* Bi<sub>2</sub>VZr<sub>3</sub>Hf<sub>3</sub> in #157, neutral Zr antisite on the Bi site, 27-atom host supercell, chemical potentials taken from the elemental phases: HSE06 (remark: doubtful: it includes the strain energy of another functional's geometry) formation enthalpy 2.6 eV
* Ni<sub>2</sub>MoSi<sub>2</sub> in #127, (100)-oriented surface, thickness t = 16.8 Å: rVV10 (remark: doubtful: it includes the strain energy of another functional's geometry) γ<sub>surf</sub> 2.3 J/m2
* ordered Si<sub>0.5</sub>Ge<sub>0.25</sub>Sn<sub>0.25</sub> in #42, (010)-oriented surface, film thickness: 9.7 Å, termination: H: PBEsol computed band gap 0.6 eV
* anatase (TiO<sub>2</sub>): evGW0@r²SCAN computed largest energy gap near the Fermi level 4.154 eV, computed HOMO-LUMO gap 4.154 eV; vs experiment: band gap = 3.26 eV (anatase)
* ReSSe in I-4m2, neutral H interstitial, 24-atom cell: r2SCAN (remark: doubtful) total spin moment m<sub>s</sub> of the cell 0.004 Bohr magnetons, highest spin magnetic moment among all atomic sites 0.001 Bohr magnetons
* Al<sub>5</sub>Ni<sub>4</sub>Rh in #123, (101)-oriented surface, thickness t = 8.5 Å: r2SCAN ⟨d<sub>NN</sub>⟩ 2.426 Å, z<sub>max</sub> − z<sub>min</sub> of the slab's atomic positions 7.918 Å, minimum atomic pair distance r<sub>min</sub> 2.348 Å
* Pd<sub>2</sub>Nb in #139: PBEsol volume 16 Å³ per atom
* Pd<sub>2</sub>Te<sub>2</sub>SeS, Br incorporated on the Se sublattice in a sheet, substituted fraction x = 1/4: LDA (remark: doubtful: it includes the strain energy of another functional's geometry) substitution energy -0.2 eV
* SnGe<sub>4</sub>SSe<sub>4</sub> in #8, neutral Se vacancy (site 4 of 4), 30-atom supercell: PBEsol mean outward displacement of first-shell atoms from the defect site -0.386 Å, maximum host-atom displacement Δr<sub>max</sub> 0.552 Å
* La2IrO5 in I-4, S substituting for O (next to 1 Ir), 1 in 20: r²SCAN+D3(BJ) density of states within about 0.4 eV of the Fermi energy 0.191 states/eV per atom, total spin moment m<sub>s</sub> of the cell 0.000 Bohr magnetons, highest spin magnetic moment among all atomic sites 1.264 Bohr magnetons
* ordered Mg<sub>0.6</sub>Hg<sub>0.4</sub>Se in #119, (100)-oriented surface, thickness t = 8.5 Å: MS1 IP 5.6 eV
* 3R-AlCuO<sub>2</sub>, (11-20)-oriented surface, thickness t = 5.7 Å: PET-OMat-S (machine-learned potential) γ<sub>surf</sub> 1.2 J/m2
* ordered Hg<sub>0.4</sub>Zn<sub>0.6</sub>S in #44, (100)-oriented surface, thickness t = 7.8 Å: PBEsol CBM depth below vacuum 4.4 eV
* CuZrGe in #62, (001)-oriented surface, thickness t = 3.7 Å: HISS (remark: doubtful: it includes the strain energy of another functional's geometry) γ<sub>surf</sub> 2.0 J/m2
* Ga<sub>2</sub>PtZr<sub>2</sub> in #127: PBEsol density of states within about 0.4 eV of the Fermi energy 0.439 states/eV per atom
* stannite HgCu<sub>2</sub>SiTe<sub>4</sub>, As incorporated on the Te sublattice, substituted fraction x = 1/16: HSE06 substitution energy 1.0 eV
* Sb2S2Te in R-3m: PET-OMat-S+D3(BJ) (machine-learned potential) wavenumber of the lowest-lying optical phonon at the Brillouin zone centre (negative if imaginary) 66.62 cm⁻¹
* Rh<sub>3</sub>Pu in #166: HSE06 (remark: doubtful: a missing or small moment may come from starting with too little spin, or none) density of states within about 0.4 eV of the Fermi energy 1.356 states/eV per atom
* Zn<sub>2</sub>Pt<sub>2</sub>La in #139, Ga incorporated on the Zn sublattice, 25% Ga doping: r2SCAN (remark: doubtful) lattice constant c 11.71 Å
* TaTiGe in #157, neutral Ti vacancy, 27-atom host supercell, chemical potentials taken from the elemental phases: PBEsol formation enthalpy 1.4 eV
* Co<sub>2</sub>Fe<sub>3</sub>Mn<sub>2</sub> in #12, (110)-oriented surface, thickness t = 11.4 Å: HSE06 workfunction 3.8 eV
* Tl2CO3 in C2/m, neutral O interstitial, 36-atom cell: optB86b-vdW computed largest energy gap near the Fermi level 1.915 eV, computed HOMO-LUMO gap 1.915 eV
* CrCs<sub>4</sub>Te<sub>4</sub> in #121, (110)-oriented surface, thickness t = 10.6 Å: r2SCAN ⟨d<sub>NN</sub>⟩ 3.101 Å, z<sub>max</sub> − z<sub>min</sub> of the slab's atomic positions 9.856 Å, minimum atomic pair distance r<sub>min</sub> 2.513 Å
* B20 MnSi, (001)-oriented surface, thickness t = 8.9 Å: PBEsol ⟨d<sub>NN</sub>⟩ 2.311 Å, z<sub>max</sub> − z<sub>min</sub> of the slab's atomic positions 7.537 Å, minimum atomic pair distance r<sub>min</sub> 2.273 Å